{"formula": "vacuum-separated HfO2 (100) slab containing 6 cation planes and constructed from the non-centrosymmetric orthorhombic structure (space group Pca2_1)", "case": "Sc-doped in the second cation plane, 2 Hf replaced and 1 O removed per 1×2 cell of 51 Å², no adsorbates, polar axis c", "xc": "LDA on r2SCAN+rVV10 geometries", "remark": "not checked against measurements", "solution energy (taking up bixbyite Sc2O3 and giving off monoclinic HfO2) [eV per Sc]": 0.405, "change on doping in the vacuum-level step (face near the dopants minus far face) [eV]": -0.28}